Calculated properties

With detailed balance with unit sticking on rev-vdW-DF2, we obtain for Al(CH3CH(CH2)CH3)2(dmap) adsorbed on Al/Cu-terminated θ-CuAl2(101) (dmap: 1-dimethylamino-2-propoxide) (remark: this method missed its lab check on binding energies) a log10 k<sub>des</sub> (s⁻¹) at 200 °C of 1.9, a log10 k<sub>des</sub> (s⁻¹) at 300 °C of 4.8 and a log10 k<sub>des</sub> (s⁻¹) at 400 °C of 6.9.
With rev-vdW-DF2, we obtain for the reaction Ru(cymene)(chd)* → Ru(cymene)* + chd* on Ru(10-15) precovered with 5.9 NH per nm² (1.69 nm² cell, chd: 1,3-cyclohexadiene, cymene: p-cymene) (remark: this method missed its lab check on clean surfaces' barriers; the layer rearranges into a higher form than its reference, and a lower one may exist; the search may have missed a lower arrangement of the layer) a transition-state energy relative to the gas-phase reactant of -2.16 eV and a coverage-induced shift of the transition-state energy from its clean-surface value, both relative to the gas phase of 3.02 eV.
Calculations on gaseous CF3CH=CF2 (name: 1,1,3,3,3-pentafluoropropene) with binary-encounter-Bethe (BEB) theory on G0W0 levels//ωB97X-D3(BJ) (remark: not checked against measurements) yield a ⟨σ<sub>ion</sub> v⟩ for Maxwellian electrons at kT_e = 2 eV of 5.1e-17 m³/s, a ⟨σ<sub>ion</sub> v⟩ for Maxwellian electrons at kT_e = 3 eV of 6.1e-16 m³/s, a ⟨σ<sub>ion</sub> v⟩ for Maxwellian electrons at kT_e = 5 eV of 5.9e-15 m³/s and a ⟨σ<sub>ion</sub> v⟩ for Maxwellian electrons at kT_e = 10 eV of 4.5e-14 m³/s.
Calculations on an O atom (bonded to 1 In and 2 Ga; 3.58 Å from the defect) at an O vacancy holding one H (charge +1; as H on metal; the missing O was bonded to 1 In, 1 Ga and 1 Zn; nearest metals Zn at 2.0 Å, Ga at 2.0 Å, In at 2.9 Å, Ga at 3.1 Å and Ga at 3.2 Å) in In-Ga-Zn oxide (amorphous, 1:2:1 metal atomic ratio) with r2SCAN (remark: not checked against measurements; a learned potential made the glass; without the cell's charged background, about 0.2 eV higher per unit of positive charge; with the core hole its sign may differ) yield an O 1s XPS binding energy shift (initial-state approximation) referenced to the mean of all O sites in the defect-free film of 0.28 eV and an O 1s binding energy shift in the initial-state approximation, relative to the same atom without the defect of 0.00 eV.
Calculations on the elementary step cyclo[CCHCH(O)CHCH]* → cyclo[CCCHCH(O)CH]* + H* on the Ir(100) surface with r2SCAN+rVV10//rev-vdW-DF2 (remark: the same calculation in rev-vdW-DF2 missed its lab check) yield an activation energy (E<sub>a</sub>) relative to the adsorbed reactant state of 0.48 eV.
With RPBE ΔSCF on r2SCAN+rVV10 geometries, we obtain for a Ru atom (bonded to 8 C, and to W of the surface) of intact adsorbed RuCpEt(CO)2 on clean W(110) surface (coverage 0.88 × 10¹⁴ cm⁻²) (remark: not checked against measurements; less sure for a transition metal in a compound) a core-level Ru 3d5/2 binding-energy shift (relative to Ru bonded to 8 C in gaseous RuCpEt(CO)2, after adding the adsorbate-free surface's work function) of -1.83 eV.
Calculations on dissociation of adsorbed CH<sub>3</sub>N(CH<sub>2</sub>)CH<sub>3</sub> into CH<sub>3</sub>N(CH)CH<sub>3</sub>* and H* on Al-terminated ZrAl<sub>3</sub>(110) (D0₂₃ structure) with RPBE//rev-vdW-DF2 yield an activation energy (E<sub>a</sub>) relative to the adsorbed reactant state of 1.60 eV.
With r2SCAN with semicore states, we obtain for an O atom (bonded to 1 Ga and 2 Zn at 1.87 to 1.96 Å) in amorphous oxide of Ga and Zn in the atomic ratio 1:2 (undefected host, quenched structure no. 5) (remark: such values missed their lab check; a learned potential made the glass) a ¹⁷O quadrupole coupling C_Q (eQV_zz/h) of 3.57 MHz.